Calculated properties

Compound  Symmetry  Method  Result
thulium(III) sulfide (Tm₂S₃)  Pnma  the study of doping limits (r2SCAN, against HSE06's band edges)  n-type pinning energy below the CBM -1.017 eV; p-type doping limit relative to the valence band maximum 0.08 eV
SrP₃  C2/m  the study of doping limits (r2SCAN+rVV10, against HSE06's band edges)  n-type pinning energy below the CBM -0.45 eV; p-type doping limit relative to the valence band maximum -0.49 eV
ZnMg₄O₅  C2/m  the study of doping limits (r2SCAN, against HSE06's band edges)  n-type pinning energy below the CBM 1.34 eV; p-type doping limit relative to the valence band maximum 0.35 eV
SnCoNb  F4̄3m  the study of doping limits (r2SCAN, against HSE06's band edges)  n-type pinning energy below the CBM -0.37 eV; p-type doping limit relative to the valence band maximum 0.19 eV
triclinic magnesium pyroborate  -  the study of doping limits (r2SCAN, against HSE06's band edges)  n-type pinning energy below the CBM 1.57 eV; p-type doping limit relative to the valence band maximum 0.62 eV
AgSbTeO₆  Imma  the study of doping limits (r2SCAN, against HSE06's band edges)  n-type pinning energy below the CBM -0.46 eV
SnCdCu₂Te₃Se  Cm  the study of doping limits (r2SCAN, against HSE06's band edges)  n-type pinning energy below the CBM 0.10 eV; p-type doping limit relative to the valence band maximum 0.02 eV
CuGeAsS  R3m  the study of doping limits (r2SCAN+rVV10, against HSE06's band edges)  n-type pinning energy below the CBM -0.401 eV; p-type doping limit relative to the valence band maximum -0.79 eV